Formula; Symmetry; Case; Theory; Remark; Ionization energy [eV]
SrS3; Aea2; (010) surface, 4.0 Å film; HISS; -; 5.60
ordered Rb0.5K0.5Cl; #225; (1 1 0) face, 10.8 Å film; OFR2; -; 5.41
VNICl3; -; S_Cl (site 3 of 3) in a sheet, 5.56% S; DFT-r2SCAN; doubtful; 6.83
BiRaO2I; #63; (1 0 0) face, 6.2 Å film; DFT-PBEsol; -; 6.26
SnGe5; #11; (0 1 0) face, 8.2 Å film, hydrogen-capped; DFT-r2SCAN; -; 4.56
RbCl3; #2; (1 0 0) face, 16.5 Å film; DFT-HSE06; -; 7.71
Hg2CdS3; #44; (1 0 0) face, 4.1 Å film; DFT-HSE06; -; 6.20
CoRhF6; R-3; (11-20) surface, 5.0 Å film; HISS; doubtful: this k-mesh is coarse for a metal; 10.18
AlRu2LaO6; #31; (0 1 0) face, 11.1 Å film; DFT-HSE06; -; 3.82
K2BeO2; P21/c; (010) surface, 11.5 Å film; DFT-HSE06; -; 4.15
CaMnF6; C2/m; (100) surface, 3.9 Å film; optPBE-vdW; -; 7.70
VCrTlI6; #149; (11-20) face, 14.2 Å film; HISS; -; 6.40